{"compound": "tetragonal Zr6WPt", "space_group": "I4/mmm", "system": "-2.4% uniaxial strain parallel to [110]", "method": "r²SCAN", "density of states within about 0.2 eV of the Fermi level [states/eV per atom]": 1.024, "energy relative to the unstrained cell [meV/atom]": 5.521, "uniaxial stress, positive in tension [GPa]": -3.581}
{"compound": "cubic MnFePtGa", "space_group": "F-43m", "method": "PBEsol", "volume [Å³ per atom]": 13}
{"compound": "cubic lead polonide (PbPo)", "space_group": "F-43m", "method": "PBEsol", "formation energy [eV per atom]": 0.0}
{"compound": "trigonal Ti4CN3", "space_group": "P-3m1", "method": "r²SCAN", "density of states within about 0.2 eV of the Fermi level [states/eV per atom]": 0.330}
{"compound": "orthorhombic Zr4RuCu", "space_group": "Cmmm", "system": "-0.5% isotropic strain within the (100) plane", "method": "PBEsol+DMFT", "largest lasting moment of a d shell in the paramagnet [μB]": 0.065, "largest instantaneous moment of a d shell [μB]": 1.476, "mass enhancement of the quasiparticles": 1.027}
{"compound": "tetragonal Ba2CrVSO5", "space_group": "I4mm", "method": "AM05", "remark": "not the ground state", "magnetic moment [μB per atom]": 0.3}
{"compound": "tetragonal ZrRu2N3", "space_group": "P4/mmm", "method": "r²SCAN+rVV10", "volume [Å³ per atom]": 11}
{"compound": "trigonal HfSnS2Te2", "space_group": "P3m1", "method": "HSE06", "density of states within about 0.2 eV of the Fermi level [states/eV per atom]": 0.335}
{"compound": "monoclinic La3YO8", "space_group": "Cm", "system": "lattice fixed to that of YLu3O8", "method": "HSE06", "remark": "without LO-TO splitting", "highest zone-center phonon [cm⁻¹]": 1148}
{"compound": "RbLiNa2SeS", "space_group": "Imm2", "method": "MACE-MPA-0 (machine-learned potential)", "remark": "without LO-TO splitting", "highest zone-center phonon [cm⁻¹]": 372}
{"compound": "NiAs-type barium oxide", "space_group": "P6_3/mmc", "system": "-2.4% uniaxial strain parallel to [1-100]", "method": "SCAN", "volume [Å³ per atom]": 20}
{"compound": "rhombohedral Ti3S", "space_group": "R-3c", "method": "MACE-MPA-0 (machine-learned potential)", "shear modulus (Hill average) [GPa]": 31.51, "Young's modulus (Hill average) [GPa]": 86.77, "elastic constant C11 [GPa]": 176.3, "elastic constant C12 [GPa]": 101.5, "elastic constant C13 [GPa]": 86.97, "elastic constant C33 [GPa]": 157.7}
{"compound": "monoclinic Ge3Si6C", "space_group": "Cm", "method": "PBEsol", "volume [Å³ per atom]": 19}
{"compound": "monoclinic CuAl6", "space_group": "C2/m", "method": "PBEsol", "calculated band gap [eV]": 0.0}
{"compound": "rhombohedral ordered Cd0.2Hg0.8Se0.2Te0.8", "space_group": "R3m", "system": "+4.5% isotropic strain within the (11-20) plane", "method": "SOGGA11", "volume [Å³ per atom]": 40}
{"compound": "SrMg2Zr2O7", "space_group": "Imm2", "method": "MACE-MPA-0 (machine-learned potential)", "lowest optical phonon at the zone centre (negative if imaginary) [cm⁻¹]": 89.05}
{"compound": "rhombohedral Nb2AlN", "space_group": "R-3m", "method": "PBEsol", "volume [Å³ per atom]": 14}
{"compound": "tetragonal silver indium telluride (AgInTe2)", "space_group": "I-42m", "system": "-0.5% isotropic strain within the (110) plane", "method": "HSE06", "calculated smallest direct gap [eV]": 1.733, "experiment": "unstrained AgInTe2 (I-42d): smallest direct gap = 1.12 eV (300 K, absorption)"}
{"compound": "rhombohedral La2Ir3Ga", "space_group": "R-3m", "method": "PBEsol", "elastic constant C33 [GPa]": 267.3, "elastic constant C44 [GPa]": 24.17, "Drude plasma energy (mean over directions) [eV]": 3.507, "Drude plasma energy (in the basal plane) [eV]": 3.584, "Drude plasma energy (along c) [eV]": 3.349, "resistivity times mean free path, ρλ (mean over directions) [10⁻¹⁶ Ω m²]": 19.94}
{"compound": "tetragonal Au5InF8", "space_group": "I-4m2", "method": "vdW-DF2", "volume [Å³ per atom]": 16}
{"compound": "trigonal NiAuIn2", "space_group": "P-3m1", "method": "r²SCAN", "volume [Å³ per atom]": 20}
{"compound": "orthorhombic Zr4PbGe", "space_group": "Imma", "method": "PBEsol", "remark": "without LO-TO splitting", "highest zone-center phonon [cm⁻¹]": 246}
{"compound": "orthorhombic strontium hafnate (SrHfO3)", "space_group": "Cmcm", "method": "LAK", "calculated band gap [eV]": 3.8, "experiment": "SrHfO3 (cubic perovskite, Pm-3m): band gap = 6.1 eV"}
{"compound": "orthorhombic TaCoNiCu", "space_group": "Pmmm", "method": "HSE06", "remark": "doubtful: a missing or small moment may come from starting with too little spin, or none", "formation energy [eV per atom]": 0.2}
{"compound": "trigonal FrLi3S2", "space_group": "P-3m1", "system": "+1% isotropic strain within the (10-10) plane", "method": "r²SCAN+D4+SOC", "energy relative to the unstrained cell [meV/atom]": 0.249, "mean in-plane stress, positive in tension [GPa]": 0.119}
{"compound": "hexagonal ScTiRh", "space_group": "P-62m", "method": "PET-OMAD-S (machine-learned potential)", "lowest optical phonon at the zone centre (negative if imaginary) [cm⁻¹]": 72.78}
{"compound": "tetragonal Ta4NiCo", "space_group": "I422", "system": "under uniaxial strain of +1.5% in the [001] direction, other dimensions fixed", "method": "BEEF-vdW", "density of states within about 0.2 eV of the Fermi level [states/eV per atom]": 0.979, "energy relative to the unstrained cell [meV/atom]": 3.985, "uniaxial stress, positive in tension [GPa]": 5.473}
{"compound": "cubic Hf2FeCu", "space_group": "Fm-3m", "method": "AM05", "magnetic moment [μB per atom]": 0.1}
{"compound": "cubic Mg6GeO8", "space_group": "Fm-3m", "system": "-3% isotropic strain within the (001) plane", "method": "r²SCAN0", "calculated smallest direct gap [eV]": 7.589}
{"compound": "trigonal BaPdSbO6", "space_group": "P312", "method": "SevenNet-0 (machine-learned potential)", "volume [Å³ per atom]": 16}
{"compound": "rhombohedral Nb4C3", "space_group": "R3m", "method": "PET-OMat-S (machine-learned potential)", "formation energy [eV per atom]": -0.5}
{"compound": "rhombohedral RbB2NbO6", "space_group": "R-3", "system": "lattice fixed to that of KB2NbO6", "method": "HSE06", "calculated band gap [eV]": 4.1}